Simulation summary

[r²SCAN] cubic Mg2HfO4 [Fd-3m, No. 227], N(O), 12.5% N-doped: net spin magnetisation per cell = 1 μB
[r²SCAN] ZnSiO3 [R32], neutral Si vacancy, 40-atom cell: net spin magnetisation per cell = 4 μB, largest on-site spin moment = 0.423 μB
[LDA] tetragonal KCaAs [P4/nmm, No. 129], V(As)^{0}, 24-atom simulation cell: net spin magnetisation per cell = 0.987 μB, largest on-site spin moment = 0.066 μB
[r2SCAN+D3(BJ)] monoclinic ZnMoO4 [P2/c, No. 13], Si(Zn), 1 of 4 replaced (remark: doubtful): net spin magnetisation per cell = 2 μB
[r²SCAN] rhombohedral LaAlO3 [R-3c, No. 167], Ag(Al), 1 of 8 replaced: net spin magnetisation per cell = 2 μB, largest on-site spin moment = 0.836 μB
[GGA-PBEsol] monoclinic MgSnSi2O7 [C2, No. 5], Al(Si), 1 of 6 replaced: net spin magnetisation per cell = 1 μB, largest on-site spin moment = 0.338 μB
[r2SCAN+rVV10] rhombohedral Mn2FeTaO6 [R3, No. 146], Cr(Mn) (site 1 of 2), 1 of 8 replaced: net spin magnetisation per cell = 17 μB, largest on-site spin moment = 4.260 μB
[r²SCAN] rhombohedral double perovskite Ba2BiTaO6, Cr(Bi), 1 of 4 replaced: net spin magnetisation per cell = 3 μB, largest on-site spin moment = 2.672 μB
[rVV10] CoS2O6F2 [P-3], neutral F vacancy, 33-atom cell: net spin magnetisation per cell = 8 μB, largest on-site spin moment = 2.492 μB
[LDA] VW2TaS8 [P3m1], neutral S vacancy (site 2 of 8), 36-atom cell (remark: doubtful): net spin magnetisation per cell = 0.007 μB
[MVS] monoclinic SrAgCrSe3 [P2_1/m, No. 11], V(Sr)^{0}, 24-atom simulation cell (remark: doubtful: the moment doesn't fit the electron count, so bands are partly filled on this k-mesh): net spin magnetisation per cell = 10.73 μB, largest on-site spin moment = 3.352 μB
[LDA] trigonal SrMnTeO6 [P312, No. 149], H(i)^{0}, 27-atom simulation cell: net spin magnetisation per cell = 8 μB, largest on-site spin moment = 2.450 μB
[SCAN+rVV10] CuC4N2H4Cl2, Hg(Cu) in a sheet, 1 of 4 replaced: net spin magnetisation per cell = 3 μB, largest on-site spin moment = 0.624 μB
[GGA-PBEsol] trigonal CsSrBiBr6 [P312, No. 149], Bi(Br)^{0}, 27-atom simulation cell: net spin magnetisation per cell = 2 μB, largest on-site spin moment = 0.936 μB
[LDA] HfS3 [P21/m], Bi substituting for S (site 3 of 3), 1 in 24 (remark: doubtful): net spin magnetisation per cell = 0.339 μB, largest on-site spin moment = 0.065 μB
[GGA-PBEsol] triclinic CsSnFBr2 [P-1, No. 2], Br(i)^{0}, 30-atom simulation cell (remark: doubtful: it relaxed to a cell whose proportions differ from the given one's by over 8%): net spin magnetisation per cell = 1 μB, largest on-site spin moment = 0.157 μB